Simulation summary

Crystal; Case; Theory; Remark; Nearest-neighbor O-Ir distance (shortest) [Å]; Bader-analysis charge state of the oxygen solute (negative = electrons gained) [e]; Oxygen solute atomic volume from Voronoi tessellation [Å³]
O interstitial at the asymmetric Σ27 (1 -4 1)/(-11 -4 5) grain boundary in fcc Ir (35.4° misorientation); rank 40 among 123 sites, lowest MLIP energy first, solute density 1.06 nm⁻²; r²SCAN; the solute changed the boundary's structure; 2.02; -0.91; 13.0